DFT results

compound	symmetry	method	electron effective mass [m_e]
Na5Ca2Al(PO4)4	Cc	r2SCAN	0.52
Li₂InSbBr₆	R-3, rhombohedral	r2SCAN+rVV10	0.74
In2SnTe	I-42d	r2SCAN+rVV10	0.02
Ca2Ta2O7	Cmc21	r2SCAN	0.81
HgZnCoF₆	P-31c, trigonal	r2SCAN+U	0.49
Rb₂PtF₄	P4/mmm, tetragonal	r2SCAN	3.20
C₁₀H₁₂IN₃O	P-1, triclinic	r2SCAN+rVV10	11.00
Cr₂Te₄O₁₁	P2₁/c, monoclinic	r2SCAN+U	7.20
RbDy(CO₃)₂	C2/c, monoclinic	r2SCAN	1.20
CoSO4	Pmn21	r2SCAN+U	31.00
Li2MnRhO6	C2	r2SCAN	8.40
B-type Sm₂O₃	-	r2SCAN	1.30
Li₃HoEr₂Se₆	C2/m, monoclinic	r2SCAN	0.44
Ca₆P₂NBr₃	C2/m, monoclinic	r2SCAN+rVV10	0.58
C₆H₈Ag₂N₄O₆S	P-1, triclinic	r2SCAN+rVV10	3.70
Fr₂K₅O₂Br₃	I4/mmm, tetragonal	r2SCAN+rVV10	0.37